SiH3SiH2 on acac-precovered Ru(0001) (1.9 acac/nm²), 1.59 nm² cell, acac: acetylacetonate | optB88-vdW//rev-vdW-DF2 (remark: the same calculation in rev-vdW-DF2 missed its lab check on clean surfaces; an adsorbate has partly split; an adsorbed state may be short-lived; the clean surface's cell may differ in width) | change in adsorption energy from the clean surface (positive if weaker): 0.38 eV
Ir(EtCp)(chd) adsorbed on Ir(211) precovered with 1.6 (EtCp) per nm², 1.82 nm² cell, chd: 1,3-cyclohexadiene | rev-vdW-DF2 (remark: this method missed its lab check on clean surfaces; it binds differently on the clean surface) | change in adsorption energy from the clean surface (positive if weaker): 1.96 eV
NH2NH(ads) on PhEt/Mo(110) (PhEt coverage 1.7 nm⁻²), 1.75 nm² cell, PhEt: ethylbenzene | RPBE//rev-vdW-DF2 (remark: the same calculation in rev-vdW-DF2 missed its lab check on clean surfaces; the search may have missed a lower arrangement of the layer; the clean surface's cell may differ in width) | change in adsorption energy from the clean surface (positive if weaker): 0.43 eV
Rh(acetylacetonato)2 on (111)-oriented Rh with predeposited Si at an areal density of 15.9 atoms/nm², 1.57 nm² cell, acac: acetylacetonate | rev-vdW-DF2 (remark: this method missed its lab check on clean surfaces; it binds differently on the clean surface) | change in adsorption energy from the clean surface (positive if weaker): -0.66 eV
Ni(CH2CHCH2)Cp adsorbed on Al/Ni-terminated NiAl(110) precovered with 0.6 Ni(Cp) per nm², slab cell with a surface area of 1.64 nm² | RPBE//rev-vdW-DF2 (remark: the same calculation in rev-vdW-DF2 missed its lab check on clean surfaces; the clean surface's cell may differ in width) | change in adsorption energy from the clean surface (positive if weaker): 0.12 eV